r2SCAN, harmonic predicts that tetragonal HfLuN2 [P4/mmm] (element: Hf) has a one-dimensional root-mean-square displacement of hafnium at 298 K from r2SCAN of 0.053 angstrom.
r2SCAN+rVV10, harmonic gives HfTi2B6 [R-3m] (element: Hf) a one-dimensional root-mean-square displacement of hafnium at 298 K from r2SCAN of 0.04 angstrom.